{"formula": "Ti3AuC", "sg": "Cmcm", "xc": "r2SCAN", "CIELAB lightness": 76, "CIELAB a*": 2, "color parameter b*": 7, "chroma C*": 7}
{"formula": "Hf2BiP", "sg": "R3m", "xc": "r2SCAN", "absorptive part of the interband relative permittivity at 0.5 eV": 54, "absorptive part of the interband relative permittivity at 0.75 eV": 55, "absorptive part of the interband relative permittivity at 1 eV": 37, "absorptive part of the interband relative permittivity at 1.25 eV": 28, "absorptive part of the interband relative permittivity at 1.5 eV": 22, "absorptive part of the interband relative permittivity at 2 eV": 22}
{"formula": "V4O5F7", "sg": "P1", "xc": "r²SCAN+U shifted to the HSE06 gap", "static index of refraction (electronic only)": 2.04, "electronic dielectric constant": 4.15, "refractive index at a wavelength of 589 nm": 2.17, "long-wavelength refractive-index anisotropy": 0.369, "589 nm birefringence": 0.458, "optical absorption edge at 1 μm⁻¹ (direct transitions only) [eV]": 2.78}
{"formula": "Ba2Sr3In6", "sg": "P-6m2", "xc": "r2SCAN", "shear modulus [GPa]": 15.3, "Young's modulus [GPa]": 39.2, "Poisson ratio": 0.28, "density [g cm⁻³]": 5.34, "K [GPa]": 30.3, "universal anisotropy": 0.22}